Relaxed structures from a DFT study of these cases:
- the (0001) twin boundary in WC-type TaN; pulled along its normal at 0 K with the lateral lattice held, 16-site bicrystal 2.9 Å across at its narrowest with boundaries 11 Å apart
- a perfect crystal of WC-type TaN; pulled normal to (0001) at 0 K with the lateral lattice held and no shear, in its smallest cell

They can include metastable forms, forms that only their symmetry keeps from distorting, and reference structures, such as a clean host or a free molecule. Many lattices were held, and may come from another functional. Learned potentials proposed many of the starting structures, and made any amorphous part.

A periodic cell (1 N and 1 Ta atoms), relaxed in r2SCAN with the lattice held, which leaves a tensile stress of 107.8 GPa along z:
2
Lattice="0 0 -3.5825 -2.9409 0 0 -1.4705 2.5469 0" pbc="T T T"
N -2.941 1.698 -1.791
Ta 0 0 0

A periodic cell (1 N and 1 Ta atoms), relaxed in r2SCAN with the lattice held, which leaves a tensile stress of 112.0 GPa along z:
2
Lattice="0 0 -3.6691 -2.9409 0 0 -1.4705 2.5469 0" pbc="T T T"
N -2.941 1.698 -1.835
Ta 0 0 0

A periodic cell (1 N and 1 Ta atoms), relaxed in r2SCAN with the lattice held, which leaves a tensile stress of 114.7 GPa along z:
2
Lattice="0 0 -3.7558 -2.9409 0 0 -1.4705 2.5469 0" pbc="T T T"
N -2.941 1.698 -1.878
Ta 0 0 0

A periodic cell (1 N and 1 Ta atoms), relaxed in r2SCAN with the lattice held, which leaves a tensile stress of 115.3 GPa along z:
2
Lattice="0 0 -3.8425 -2.9409 0 0 -1.4705 2.5469 0" pbc="T T T"
N -2.941 1.698 -1.921
Ta 0 0 0

A periodic cell (1 N and 1 Ta atoms), relaxed in r2SCAN with the lattice held, which leaves a tensile stress of 113.9 GPa along z:
2
Lattice="0 0 -3.9291 -2.9409 0 0 -1.4705 2.5469 0" pbc="T T T"
N -2.941 1.698 -1.965
Ta 0 0 0

A periodic cell (1 N and 1 Ta atoms), relaxed in r2SCAN with the lattice held, which leaves a tensile stress of 110.5 GPa along z:
2
Lattice="0 0 -4.0158 -2.9409 0 0 -1.4705 2.5469 0" pbc="T T T"
N -2.941 1.698 -2.008
Ta 0 0 0

A periodic cell (1 N and 1 Ta atoms), relaxed in r2SCAN with the lattice held, which leaves a tensile stress of 105.6 GPa along z:
2
Lattice="0 0 -4.1025 -2.9409 0 0 -1.4705 2.5469 0" pbc="T T T"
N -2.941 1.698 -2.051
Ta 0 0 0

A periodic cell (1 N and 1 Ta atoms), relaxed in r2SCAN with the lattice held, which leaves a tensile stress of 114.9 GPa along z:
2
Lattice="0 0 -3.8858 -2.9409 0 0 -1.4705 2.5469 0" pbc="T T T"
N -2.941 1.698 -1.943
Ta 0 0 0

A periodic cell (1 N and 1 Ta atoms), relaxed in r2SCAN with the lattice held, which leaves a tensile stress of 115.2 GPa along z:
2
Lattice="0 0 -3.8641 -2.9409 0 0 -1.4705 2.5469 0" pbc="T T T"
N -2.941 1.698 -1.932
Ta 0 0 0

A periodic cell (1 N and 1 Ta atoms), relaxed in PBEsol with the lattice held, which leaves a tensile stress of 0.3 GPa along z:
2
Lattice="0 0 -2.8744 -2.9259 0 0 -1.463 2.5339 0" pbc="T T T"
N -2.926 1.689 -1.437
Ta 0 0 0

A periodic cell (1 N and 1 Ta atoms), relaxed in PBEsol with the lattice held, which leaves a tensile stress of 23.7 GPa along z:
2
Lattice="0 0 -2.9606 -2.9259 0 0 -1.463 2.5339 0" pbc="T T T"
N -2.926 1.689 -1.48
Ta 0 0 0

A periodic cell (1 N and 1 Ta atoms), relaxed in PBEsol with the lattice held, which leaves a tensile stress of 43.1 GPa along z:
2
Lattice="0 0 -3.0468 -2.9259 0 0 -1.463 2.5339 0" pbc="T T T"
N -2.926 1.689 -1.523
Ta 0 0 0

A periodic cell (1 N and 1 Ta atoms), relaxed in PBEsol with the lattice held, which leaves a tensile stress of 59.4 GPa along z:
2
Lattice="0 0 -3.1331 -2.9259 0 0 -1.463 2.5339 0" pbc="T T T"
N -2.926 1.689 -1.567
Ta 0 0 0

A periodic cell (1 N and 1 Ta atoms), relaxed in PBEsol with the lattice held, which leaves a tensile stress of 72.8 GPa along z:
2
Lattice="0 0 -3.2193 -2.9259 0 0 -1.463 2.5339 0" pbc="T T T"
N -2.926 1.689 -1.61
Ta 0 0 0

A periodic cell (1 N and 1 Ta atoms), relaxed in PBEsol with the lattice held, which leaves a tensile stress of 84.0 GPa along z:
2
Lattice="0 0 -3.3055 -2.9259 0 0 -1.463 2.5339 0" pbc="T T T"
N -2.926 1.689 -1.653
Ta 0 0 0

A periodic cell (1 N and 1 Ta atoms), relaxed in PBEsol with the lattice held, which leaves a tensile stress of 93.0 GPa along z:
2
Lattice="0 0 -3.3917 -2.9259 0 0 -1.463 2.5339 0" pbc="T T T"
N -2.926 1.689 -1.696
Ta 0 0 0

A periodic cell (1 N and 1 Ta atoms), relaxed in PBEsol with the lattice held, which leaves a tensile stress of 100.2 GPa along z:
2
Lattice="0 0 -3.478 -2.9259 0 0 -1.463 2.5339 0" pbc="T T T"
N -2.926 1.689 -1.739
Ta 0 0 0

A periodic cell (1 N and 1 Ta atoms), relaxed in PBEsol with the lattice held, which leaves a tensile stress of 105.7 GPa along z:
2
Lattice="0 0 -3.5642 -2.9259 0 0 -1.463 2.5339 0" pbc="T T T"
N -2.926 1.689 -1.782
Ta 0 0 0

A periodic cell (1 N and 1 Ta atoms), relaxed in PBEsol with the lattice held, which leaves a tensile stress of 109.8 GPa along z:
2
Lattice="0 0 -3.6504 -2.9259 0 0 -1.463 2.5339 0" pbc="T T T"
N -2.926 1.689 -1.825
Ta 0 0 0

A periodic cell (1 N and 1 Ta atoms), relaxed in PBEsol with the lattice held, which leaves a tensile stress of 112.4 GPa along z:
2
Lattice="0 0 -3.7367 -2.9259 0 0 -1.463 2.5339 0" pbc="T T T"
N -2.926 1.689 -1.868
Ta 0 0 0

A periodic cell (1 N and 1 Ta atoms), relaxed in PBEsol with the lattice held, which leaves a tensile stress of 113.0 GPa along z:
2
Lattice="0 0 -3.8229 -2.9259 0 0 -1.463 2.5339 0" pbc="T T T"
N -2.926 1.689 -1.911
Ta 0 0 0

A periodic cell (1 N and 1 Ta atoms), relaxed in PBEsol with the lattice held, which leaves a tensile stress of 111.6 GPa along z:
2
Lattice="0 0 -3.9091 -2.9259 0 0 -1.463 2.5339 0" pbc="T T T"
N -2.926 1.689 -1.955
Ta 0 0 0

A periodic cell (1 N and 1 Ta atoms), relaxed in PBEsol with the lattice held, which leaves a tensile stress of 108.3 GPa along z:
2
Lattice="0 0 -3.9954 -2.9259 0 0 -1.463 2.5339 0" pbc="T T T"
N -2.926 1.689 -1.998
Ta 0 0 0

A periodic cell (1 N and 1 Ta atoms), relaxed in PBEsol with the lattice held, which leaves a tensile stress of 103.7 GPa along z:
2
Lattice="0 0 -4.0816 -2.9259 0 0 -1.463 2.5339 0" pbc="T T T"
N -2.926 1.689 -2.041
Ta 0 0 0

A periodic cell (1 N and 1 Ta atoms), relaxed in PBEsol with the lattice held, which leaves a tensile stress of 112.5 GPa along z:
2
Lattice="0 0 -3.866 -2.9259 0 0 -1.463 2.5339 0" pbc="T T T"
N -2.926 1.689 -1.933
Ta 0 0 0

A periodic cell (1 N and 1 Ta atoms), relaxed in PBEsol with the lattice held, which leaves a tensile stress of 112.8 GPa along z:
2
Lattice="0 0 -3.8445 -2.9259 0 0 -1.463 2.5339 0" pbc="T T T"
N -2.926 1.689 -1.922
Ta 0 0 0

A periodic cell (1 N and 1 Ta atoms), relaxed in RPBE with the lattice held, which leaves a compressive stress of 0.0 GPa along z:
2
Lattice="0 0 -2.9136 -2.9659 0 0 -1.4829 2.5685 0" pbc="T T T"
N -2.966 1.712 -1.457
Ta 0 0 0

A periodic cell (1 N and 1 Ta atoms), relaxed in RPBE with the lattice held, which leaves a tensile stress of 21.2 GPa along z:
2
Lattice="0 0 -3.001 -2.9659 0 0 -1.4829 2.5685 0" pbc="T T T"
N -2.966 1.712 -1.501
Ta 0 0 0

A periodic cell (1 N and 1 Ta atoms), relaxed in RPBE with the lattice held, which leaves a tensile stress of 38.7 GPa along z:
2
Lattice="0 0 -3.0884 -2.9659 0 0 -1.4829 2.5685 0" pbc="T T T"
N -2.966 1.712 -1.544
Ta 0 0 0

A periodic cell (1 N and 1 Ta atoms), relaxed in RPBE with the lattice held, which leaves a tensile stress of 53.4 GPa along z:
2
Lattice="0 0 -3.1758 -2.9659 0 0 -1.4829 2.5685 0" pbc="T T T"
N -2.966 1.712 -1.588
Ta 0 0 0

A periodic cell (1 N and 1 Ta atoms), relaxed in RPBE with the lattice held, which leaves a tensile stress of 65.6 GPa along z:
2
Lattice="0 0 -3.2632 -2.9659 0 0 -1.4829 2.5685 0" pbc="T T T"
N -2.966 1.712 -1.632
Ta 0 0 0

A periodic cell (1 N and 1 Ta atoms), relaxed in RPBE with the lattice held, which leaves a tensile stress of 75.7 GPa along z:
2
Lattice="0 0 -3.3506 -2.9659 0 0 -1.4829 2.5685 0" pbc="T T T"
N -2.966 1.712 -1.675
Ta 0 0 0

A periodic cell (1 N and 1 Ta atoms), relaxed in RPBE with the lattice held, which leaves a tensile stress of 83.8 GPa along z:
2
Lattice="0 0 -3.438 -2.9659 0 0 -1.4829 2.5685 0" pbc="T T T"
N -2.966 1.712 -1.719
Ta 0 0 0

A periodic cell (1 N and 1 Ta atoms), relaxed in RPBE with the lattice held, which leaves a tensile stress of 90.2 GPa along z:
2
Lattice="0 0 -3.5255 -2.9659 0 0 -1.4829 2.5685 0" pbc="T T T"
N -2.966 1.712 -1.763
Ta 0 0 0

A periodic cell (1 N and 1 Ta atoms), relaxed in RPBE with the lattice held, which leaves a tensile stress of 95.1 GPa along z:
2
Lattice="0 0 -3.6129 -2.9659 0 0 -1.4829 2.5685 0" pbc="T T T"
N -2.966 1.712 -1.806
Ta 0 0 0
